Simulation summary

Task: estimate the r2SCAN result for Ga$_{3}$Pt$_{4}$Ca$_{2}$Ge in P$\bar{4}$m2.
Answer: formation energy from the elements -0.92 eV atom⁻¹